rev-vdW-DF2 predicts that Pb2Li2STeF2 (space group P4mm) (on the lattice of Ba2Li2STeF2) has a threshold energy for strong absorption (10 per micrometer) of 2.358 eV, a reflectance R at λ = 589 nm of 30.53 %, a refractive index at 589 nm of 3.464, an Im(ñ) at 589 nm of 0.135, a refractive index at 193 nm of 1.389 and an Im(ñ) at 193 nm of 1.517.
PBEsol predicts that Rb3CoH6 (space group Fm-3m) (+1.2% biaxial strain in the (111) plane) has a threshold energy for strong absorption (10 per micrometer) of 3.758 eV, a reflectance R at λ = 589 nm of 12.33 %, a refractive index at 589 nm of 2.082, an Im(ñ) at 589 nm of 0.003, a refractive index at 193 nm of 1.331 and an Im(ñ) at 193 nm of 0.819.
GW (G0W0@PBE) gives HfSn₄S₄Se₆ (space group P3m1) (+2% biaxial strain in the (0001) plane) a threshold energy for strong absorption (10 per micrometer) of 2.288 eV, a reflectance R at λ = 589 nm of 30.68 %, a refractive index at 589 nm of 3.459, an Im(ñ) at 589 nm of 0.277, a refractive index at 193 nm of 2.411 and an Im(ñ) at 193 nm of 2.338.
PBEsol gives ordered Mg₀.₅Cd₀.₅Se (space group Amm2) a threshold energy for strong absorption (10 per micrometer) of 2.797 eV, a reflectance R at λ = 589 nm of 21.78 %, a refractive index at 589 nm of 2.732, an Im(ñ) at 589 nm of 0.209, a refractive index at 193 nm of 2.353 and an Im(ñ) at 193 nm of 1.978.
PBEsol gives MgAu₂F₈ (space group I422) a threshold energy for strong absorption (10 per micrometer) of 4.226 eV, a reflectance R at λ = 589 nm of 11.55 %, a refractive index at 589 nm of 2.027, an Im(ñ) at 589 nm of 0.069, a refractive index at 193 nm of 1.206 and an Im(ñ) at 193 nm of 0.843.
PBEsol gives Y₂Sc₂InN₅ (space group C2/m) a threshold energy for strong absorption (10 per micrometer) of 1.872 eV, a reflectance R at λ = 589 nm of 33.80 %, a refractive index at 589 nm of 3.632, an Im(ñ) at 589 nm of 0.701, a refractive index at 193 nm of 2.442 and an Im(ñ) at 193 nm of 1.836.
r2SCAN predicts that Pd₂PtCd₂O₈ (space group C2/m) has a threshold energy for strong absorption (10 per micrometer) of 1.907 eV, a reflectance R at λ = 589 nm of 30.32 %, a refractive index at 589 nm of 3.257, an Im(ñ) at 589 nm of 0.758, a refractive index at 193 nm of 1.229 and an Im(ñ) at 193 nm of 1.859.
PBEsol predicts that O3-NaScO₂ (space group R3̄m) (+4.5% shear strain between [0001] and [1-100]) has a threshold energy for strong absorption (10 per micrometer) of 4.699 eV, a reflectance R at λ = 589 nm of 12.37 %, a refractive index at 589 nm of 2.085, an Im(ñ) at 589 nm of 0.000, a refractive index at 193 nm of 2.340 and an Im(ñ) at 193 nm of 0.889.
BEEF-vdW predicts that YLuZn₂P₂O₂ (space group P2/m) has a threshold energy for strong absorption (10 per micrometer) of 2.755 eV, a reflectance R at λ = 589 nm of 30.03 %, a refractive index at 589 nm of 3.424, an Im(ñ) at 589 nm of 0.042, a refractive index at 193 nm of 1.382 and an Im(ñ) at 193 nm of 2.203.
HSE06 predicts that ordered Hg₀.₇₅Cd₀.₂₅S (space group P4̄3m) has a threshold energy for strong absorption (10 per micrometer) of 2.012 eV, a reflectance R at λ = 589 nm of 23.08 %, a refractive index at 589 nm of 2.743, an Im(ñ) at 589 nm of 0.503, a refractive index at 193 nm of 2.415 and an Im(ñ) at 193 nm of 1.125.
r2SCAN gives RhAsS (space group Pmn2₁) (on the lattice of CoAsS) a threshold energy for strong absorption (10 per micrometer) of 1.731 eV, a reflectance R at λ = 589 nm of 43.50 %, a refractive index at 589 nm of 4.643, an Im(ñ) at 589 nm of 1.012, a refractive index at 193 nm of 2.139 and an Im(ñ) at 193 nm of 2.301.
DSH predicts that TiSHBr (space group R3m) has a threshold energy for strong absorption (10 per micrometer) of 2.522 eV, a reflectance R at λ = 589 nm of 27.96 %, a refractive index at 589 nm of 3.245, an Im(ñ) at 589 nm of 0.000, a refractive index at 193 nm of 1.747 and an Im(ñ) at 193 nm of 1.864.
TASK gives Y₂ZnSnO₆ (space group C2/m) a threshold energy for strong absorption (10 per micrometer) of 5.918 eV, a reflectance R at λ = 589 nm of 9.675 %, a refractive index at 589 nm of 1.903, an Im(ñ) at 589 nm of 0.000, a refractive index at 193 nm of 2.419 and an Im(ñ) at 193 nm of 0.292.
r2SCAN gives Bi₂PS₂ (space group C2/m) a threshold energy for strong absorption (10 per micrometer) of 1.770 eV, a reflectance R at λ = 589 nm of 40.49 %, a refractive index at 589 nm of 4.338, an Im(ñ) at 589 nm of 0.815, a refractive index at 193 nm of 0.992 and an Im(ñ) at 193 nm of 2.144.
PBEsol predicts that MgB2GeO6 (space group R-3) has a threshold energy for strong absorption (10 per micrometer) of 5.665 eV, a reflectance R at λ = 589 nm of 9.472 %, a refractive index at 589 nm of 1.889, an Im(ñ) at 589 nm of 0.000, a refractive index at 193 nm of 2.307 and an Im(ñ) at 193 nm of 0.380.
HSE06 predicts that LiCu₃ZrTe₄ (space group P4̄3m) (+3.6% shear strain between [001] and [110]) has a threshold energy for strong absorption (10 per micrometer) of 2.866 eV, a reflectance R at λ = 589 nm of 24.89 %, a refractive index at 589 nm of 2.991, an Im(ñ) at 589 nm of 0.000, a refractive index at 193 nm of 2.089 and an Im(ñ) at 193 nm of 1.663.